First-principles data

Task: estimate the r2SCAN+rVV10 result for the reaction Mg(C5H5)2(g) + H* → MgC5H5* + C5H6(g) (exchange with a surface group; the molecule's C atom bonds to the surface group's H atom, and the rest of the molecule stays on the surface) at a surface N atom on Al0.25Ga0.75N(000-1) with adsorbed H (H adatoms at 0.75 per surface atom, 1.04 nm² cell) (remark: not checked against measurements; crowded by its periodic images; one random arrangement of the alloy).
Answer: transition-state energy relative to an intermediate 1.44 eV, E_TS relative to separated reactants 0.43 eV and reverse reaction barrier measured from an intermediate 0.61 eV

Q: What does rev-vdW-DF2//r2SCAN+rVV10 give for the reaction Si-H* + SiMe3(NMe2) → Si-SiMe3* + HNMe2 (SiMe3(NMe2) = (dimethylamino)trimethylsilane) on H-terminated Si(110) (one H per top-layer Si atom) (supercell area of 1.25 nm²) (remark: r2SCAN+rVV10 missed its lab check on barriers; a higher saddle may lie on the way; the saddle covers only part of the step)?
A: The activation barrier from the adsorbed state is 1.57 eV and the E_TS relative to the separated reactants is 1.13 eV.

Q: What does RPBE//r2SCAN+rVV10 give for the etch step (*Ge)GeCl3 + HCl(g) → *GeH + GeCl4(g) (HCl breaking the last Ge-Ge back bond; once the site has reacted with 2 HCl) on Ge(111) with one Cl on each top Ge atom (cell area 1.25 nm²) (remark: r2SCAN+rVV10 missed its lab check on barriers; a barrierless path may exist; a lower path may exist; includes the strain of a crowded layer; its electronic state is in doubt; other bonds change too)?
A: The activation energy from the adsorbed state is 1.71 eV, the transition state energy with respect to the separated reactants is 1.78 eV, the activation energy of the reverse reaction, measured from the adsorbed products is 4.14 eV and the overall energy barrier, desorption included (largest energy rise from any state to any later state) is 1.78 eV.

Q: What does ωB97M-V//r2SCAN+rVV10 give for the reaction C4H11O2Si* + H* → C4H10 + H2O2Si* at a full inhibitor layer of butyltrihydroxysilane (bound by Si(nBu)(OH)3 + H* → SiC4H11O2* + H2O; 2.8 per nm²) on OH-terminated amorphous SiO2 (4.1 OH nm⁻²) (supercell area of 1.45 nm²) (remark: r2SCAN+rVV10 missed its lab check on layers' densities and losses; a higher saddle may lie on the way; one patch of a glass that a learned potential made; the slab has a lower form)?
A: The reaction barrier is 2.64 eV.

Q: What does ωB97M-V//r2SCAN+rVV10 give for the reaction OH* + pyrrole → NC4H4* + H2O on OH-terminated amorphous HfO2 (6.7 OH nm⁻²) (supercell area of 1.19 nm²) (remark: r2SCAN+rVV10 missed its lab check on barriers; an approximate top, which may be no true saddle; one patch of a glass that a learned potential made)?
A: The activation barrier from the adsorbed state is 0.66 eV and the E_TS relative to the separated reactants is -0.30 eV.

Task: estimate the r2SCAN+rVV10 result for the reaction C2H5* + H2 → C2H6 + H* at a full inhibitor layer of iodoethane (bound by EtI + H* → C2H5* + HI; 4.5 per nm²) on OH-terminated amorphous Al2O3 (7.2 OH nm⁻²) (supercell area of 1.11 nm²) (remark: this method missed its lab check on layers' densities and losses; one patch of a glass that a learned potential made; the slab has a lower form).
Answer: activation barrier from the adsorbed state 3.59 eV, E_TS relative to the separated reactants 3.47 eV and reaction energy between isolated reactants and isolated products -1.15 eV

Task: estimate the ωB97M-V//r2SCAN+rVV10 with a CCSD(T) cluster correction result for the etch step (*N)2(*NH)Si(NH2) + HF(g) + NH3(g) → (*N)(*NH)SiF(NH2) + *NH + NH3(g) (HF breaking the Si-N back bond (to *N), with NH3 as the proton's relay) on β-Si3N4 (0001) slab with 6.0 surface NH2 and 6.0 surface NH per square nanometer (cell area 1.50 nm²) (remark: r2SCAN+rVV10 missed its lab check on barriers).
Answer: activation energy from the adsorbed state 1.78 eV and transition state energy with respect to the separated reactants 0.76 eV

Q: What does r2SCAN+rVV10 give for the reaction Si-H + HF → Si-F + H2 of one molecule with one Si-H bond in hydrogenated amorphous silicon nitride (SiN:H) with 20% H (modelled as Si44N62H26) (at the bond with the lowest transition state found) (remark: barely checked against measurements; the glass is a bond-switching model; probably about 0.2 eV too low, to judge by coupled cluster on molecules)?
A: The activation energy E_a from the lowest-energy pre-reaction state at the bond is 1.27 eV.

Q: What does r2SCAN+rVV10 give for the ligand transfer F* + SiHCl(CH3)2 → Cl* + SiHF(CH3)2, which hands Cl to a top Y atom (originally bonded to 8 F) on YF3(010) (cell area 1.66 nm²) (remark: this method missed its lab check on barriers)?
A: The activation energy from the adsorbed state is 0.75 eV, the transition state energy with respect to the separated reactants is 0.13 eV, the activation energy of the reverse reaction, measured from the adsorbed products is 1.18 eV and the overall energy barrier, desorption included (largest energy rise from any state to any later state) is 0.78 eV.

Q: What does rev-vdW-DF2//r2SCAN+rVV10 give for the reaction O-HfCl3* + H2O → O-HfCl2(OH)* + HCl (co-reactant's ligand exchange; following O-H* + HfCl4 → O-HfCl3* + HCl; the grafted Hf is bonded to two O and one OH of the surface) on amorphous Ta2O5 with a surface OH concentration of 4.7 per nm² (surface supercell of 1.27 nm²) (remark: r2SCAN+rVV10 missed its lab check on barriers; a lower path may exist; one patch of a glass that a learned potential made; other bonds change too; the barrier may be largely the molecule's release from another site)?
A: The activation energy from the adsorbed state is 0.73 eV, the E_TS relative to separated reactants is -0.07 eV, the reverse reaction barrier measured from an intermediate is 0.68 eV and the overall activation energy, largest rise from any state to a later one, with desorption included is 1.10 eV.

Task: estimate the RPBE//r2SCAN+rVV10 result for the reaction O-H* + HfCl4 → O-HfCl3* + HCl (first ligand exchange) on 4H-SiC(0001), with one OH on each top Si atom (surface supercell of 0.98 nm²) (remark: r2SCAN+rVV10 missed its lab check on barriers; on the hexagonally stacked one of this polytype's two terraces).
Answer: activation energy from the adsorbed state 0.27 eV, E_TS relative to separated reactants 1.03 eV, reverse reaction barrier relative to the adsorbed product state 0.85 eV and overall activation energy, largest rise from any state to a later one, with desorption included 1.03 eV

Q: What does HSE06-D3(BJ)//r2SCAN+rVV10 give for the reaction Hf(NO3)4 → Hf(NO3)3* + NO3* on amorphous MoO3 with 4.1 OH per nm² (a model of molybdenum's native oxide) (1.46 nm² cell) (remark: r2SCAN+rVV10 missed its lab check on barriers; a higher saddle may lie on the way; an unconfirmed saddle; one patch of a glass that a learned potential made)?
A: The activation barrier from the adsorbed state is 1.14 eV and the E_TS relative to the separated reactants is 0.26 eV.

Task: estimate the r2SCAN+rVV10 result for the reaction C6H13S* → C6H12 + SH* at a full inhibitor layer of hexanethiol (bound by HexSH → C6H13S* + ½ H2; 6.1 per nm²) on bare W(110) (1.48 nm² cell) (remark: this method missed its lab check on layers' densities and losses; the reference surface relaxed to a lower form; the saddle may be that of another motion).
Answer: reaction barrier 1.80 eV

Q: What does optB88-vdW//r2SCAN+rVV10 give for the reaction C3H9OSi* + H* → C3H10OSi at a full inhibitor layer of (dimethylamino)trimethylsilane (bound by SiMe3(NMe2) + H* → SiC3H9* + C2H7N; 3.0 per nm²) on hydroxylated m-ZrO2(-111) slab carrying 4.5 bridging OH per nm² (supercell area of 1.33 nm²) (remark: r2SCAN+rVV10 missed its lab check on layers' densities and losses)?
A: The reaction barrier is 0.49 eV, the ΔE_rxn (adsorbed products) is 0.47 eV, the reaction energy including product desorption is 1.99 eV and the E_des of the gaseous product is 1.52 eV.

Task: estimate the ωB97M-V//r2SCAN+rVV10 result for the ligand transfer O* + SO2Cl2 → O-SO2Cl* + Cl*, which hands Cl to a top Sn atom (originally bonded to 5 O) on pristine rutile SnO2(110) (cell area 1.29 nm²) (remark: not checked against measurements; a higher saddle may lie on the way; sensitive to the slab's thickness; the barrier may be largely the molecule's release from another site).
Answer: activation energy from the adsorbed state 1.63 eV, transition state energy with respect to the separated reactants 0.20 eV, activation energy of the reverse reaction 2.94 eV and E_a,overall (largest rise from any state to a later one) 1.63 eV

Q: What does rev-vdW-DF2//r2SCAN+rVV10 give for the reaction Mo(PhEt)2 → C16H19Mo* + H* (by C-H scission; Mo(PhEt)2 = bis(ethylbenzene)molybdenum) at a full inhibitor layer of butanethiol (bound by BuSH → C4H9S* + ½ H2; 5.9 per nm²) on bare Mo(110) (1.54 nm² cell) (remark: not checked against measurements; from a constrained structure, not a true saddle; the inhibitors move aside, over an unknown barrier)?
A: The activation barrier from the adsorbed state is 4.81 eV.